Simulation summary

At the r²SCAN level, BeCuAgGeTe4 in #82 shows a density of 5.812 g/cc, an average nearest-neighbour interatomic distance of 2.553 Å, a length of lattice vector a of 5.947 Å, a cell length c of 12.33 Å, an average nearest-neighbor distance around Cu (CN = 4) of 2.555 Å and an average nearest-neighbor distance around Ag (CN = 4) of 2.726 Å.

According to r²SCAN, Ni6SiAs in #123 has a density of 8.758 g/cc, an average nearest-neighbour interatomic distance of 2.453 Å, a length of lattice vector a of 3.504 Å, a cell length c of 7.029 Å and a ⟨dNN⟩ (As site, 12-fold coordination) of 2.505 Å.

According to HSE06+D3, Ag2TeI6 in #148 has a density of 5.548 g/cc, an average nearest-neighbour interatomic distance of 2.950 Å, a length of lattice vector a of 7.444 Å, a cell length c of 20.67 Å and a ⟨dNN⟩ (Ag site, 3-fold coordination) of 2.985 Å.

At the r²SCAN level, Ba4AsSbBr2 in #10 shows a density of 4.591 g/cc, an average nearest-neighbour interatomic distance of 3.366 Å, a length of lattice vector a of 8.355 Å, a b of 4.901 Å, a cell length c of 8.506 Å and a ∠(a, c) of the conventional cell of 109.9 deg.

According to GGA-PBEsol, PdSnS2 in #166 has a density of 6.605 g/cc, an average nearest-neighbour interatomic distance of 2.583 Å, a length of lattice vector a of 3.777 Å, a cell length c of 17.66 Å and a ⟨dNN⟩ (S site, 6-fold coordination) of 2.635 Å.

According to GGA-PBEsol, InPb in #70 has a density of 9.541 g/cc, an average nearest-neighbour interatomic distance of 3.385 Å and an average nearest-neighbor distance around Pb (CN = 12) of 3.411 Å.

According to r²SCAN, LaZnSbN in #160 has a density of 6.112 g/cc, an average nearest-neighbour interatomic distance of 2.224 Å, a length of lattice vector a of 4.028 Å, a cell length c of 19.72 Å and a ⟨dNN⟩ (Sb site, 3-fold coordination) of 2.691 Å.

At the r²SCAN level, MoWFe8 in Cmmm shows a density of 9.748 g/cc, an average nearest-neighbour interatomic distance of 2.500 Å, a length of lattice vector a of 4.120 Å, a b of 14.58 Å, a cell length c of 4.120 Å and an average nearest-neighbor distance around Mo (CN = 14) of 2.727 Å.